Simulation summary

With rev-vdW-DF2, we obtain for the elementary step O2* → 2O* on Rh(111) with an O precoverage of 6.0 × 10¹⁴ atoms/cm² (surface cell area 1.01 nm²) (remark: not checked against measurements) a reaction energy (each species adsorbed separately) of -1.97 eV.
Calculations on the reaction Si-CH3 + H2 → Si-H + CH4 of one molecule with one Si-CH3 bond in porous organosilicate glass (SiCOH) with a CH3:Si ratio of 2:3 (Si27C18O45H54 model) (lowest value found among bonds of this type) with PBE0-D3(BJ) on r²SCAN+rVV10 geometries (remark: the same calculation in r2SCAN+rVV10 missed its lab check on reaction energies; the glass is a bond-switching model) yield a reaction energy (from the free gas and the empty glass, with the by-product removed to the gas, negative if favourable) of -0.12 eV.
Calculations on CH3Cl* → CH3* + Cl* on the Mo/N-terminated β-Mo2N(001) surface with r²SCAN+rVV10//rev-vdW-DF2 (remark: not checked against measurements) yield a reaction energy (each species adsorbed separately) of -2.07 eV.
Calculations on the reaction AlMe2(OiPr) → AlMe(OiPr)* + Me* (AlMe2(OiPr) = isopropoxodimethylaluminium) at a full inhibitor layer of acetylacetone (enol) (bound by Hacac → C5H7O2* + ½ H2; 2.7 per nm²) on clean (110) surface of tungsten (1.48 nm² supercell) with rev-vdW-DF2//r²SCAN+rVV10 (remark: not checked against measurements) yield a reaction energy (from the separated reactants to the adsorbed products) of 0.23 eV.
With HSE06-D3(BJ)//r²SCAN+rVV10, we obtain for the etch step *ZrCl + *O + HCl(g) → *ZrCl-Cl + *O-H (HCl splitting its H-Cl bond; once the site has reacted with 1 HCl) on unmodified (-111) face of monoclinic-phase ZrO2 (1.33 nm² surface cell) (remark: not checked against measurements) a reaction energy (from the separated reactants to the product) of -0.87 eV.
Calculations on the reaction Si-CH3 + HF → Si-F + CH4 of one molecule with one Si-CH3 bond in a-SiC:H (42 at.% H, Si40C44H60) (for cleavage of one typical Si–C bond of length 1.86 Å, Si center bound to 4 C, departing C bound to 3 H and 1 Si, angles at C of 107°, 113° and 114° to the bond) with r²SCAN+rVV10 (remark: this method missed its lab check on reaction energies; the glass is a bond-switching model) yield a reaction energy (from the free gas and the empty glass, with the by-product removed to the gas, negative if favourable) of -1.64 eV.
With optB88-vdW//rev-vdW-DF2, we obtain for fluorine transfer from adsorbed MoF5 to the Si-terminated (10-11) surface of hexagonal MoSi2 to form adsorbed MoF4 (remark: this method puts whole depositions too far uphill; the surface itself rearranges) a reaction energy (each species adsorbed separately) of -0.57 eV.
Calculations on Zn(C2H5)_ads + H_ads → Zn_ads + C2H6_ads on the (111) surface of iridium with rev-vdW-DF2 (remark: this method puts whole depositions too far uphill) yield a reaction energy (each species adsorbed separately) of -0.07 eV.